Compound & Space group & Method & Density [g/cm3] \\
\hline
CoSc$_{6}$Se$_{5}$ & C2/m & DFT (r2SCAN) & 4.88 \\
KFeP$_{2}$O$_{7}$ & P2$_{1}$/c & r2SCAN+U & 3.05 \\
SrBi4S7 & Cm & r2SCAN+rVV10 & 6.02 \\
Ba2TaVS6 & C2/m & DFT (r2SCAN) & 5.02 \\
AgIrVO6 & P-31c & DFT (r2SCAN) & 7.09 \\
SnNb(PO4)3 & R3c & DFT (r2SCAN) & 3.38 \\
Sr3LaCo2O8 & Cm & r2SCAN+U & 5.92 \\
BaAg$_{2}$F$_{6}$ & P$\bar{3}$1m & DFT (r2SCAN) & 4.84 \\
Ba$_{3}$GeO & I4/mcm & r2SCAN+rVV10 & 5.47 \\
Cs$_{2}$CeAsS$_{3}$Cl$_{2}$ & Pnma & r2SCAN+rVV10 & 3.96 \\
Bi$_{2}$Ge$_{3}$S$_{6}$ & C2/m & DFT (r2SCAN) & 5.16 \\
Pr$_{3}$Pt$_{3}$Sb$_{4}$ & I$\bar{4}$3d & DFT (r2SCAN) & 9.96 \\